First-principles data

Formula & Method & Remark & Result \\
\hline
Ge channel with a HfO$_{2}$ dielectric & dielectric-dependent PBE0 & a learned potential made the glass; this method failed its lab check & theoretical insulator gap 6.233 eV \\
Re (0001) on MgO (110) & r²SCAN+rVV10 with HSE06 band edges & - & electron barrier 2.94 eV \\
Au (111)/CdBr$_{2}$ (0001) [4H polytype] & r²SCAN+rVV10 with HSE06 band edges & this method failed a lab check: a barrier's change between two metals on one substrate & electron barrier 0.72 eV; hole barrier 3.17 eV \\
cubic CdSe (100) with a hexagonal CdS (10$\bar{1}$0) overlayer & r²SCAN+rVV10 & - & work of separation 0.47 J/m²; shortest distance across 2.58 Å; interface dipole 0.28 eV \\